Zn3Ga2GeO8 in Cm / PBE+D3(BJ) / CBM effective mass: 0.18 m₀